[DFT-r2SCAN] wurtzite ZnO (space group P63mc), +5.4% shear strain between [1-100] and [11-20]: mean distance to the closest neighbouring atom = 1.975 Å, smallest first-neighbour distance of zinc = 1.975 Å, distance from Zn to its farthest first-shell neighbor = 1.980 Å
[PET-OMat-S (machine-learned potential)] Zn2PdNi (space group P4/mmm): cell volume per atom = 13.3 Å³/atom
[DFT-r2SCAN] ZnAl₂SiN₄ (space group Pm): cell volume per atom = 10.4 Å³/atom
[PBEsol+DMFT] NiPt3Au4 (space group R-3m): calculated band gap = 0.00 eV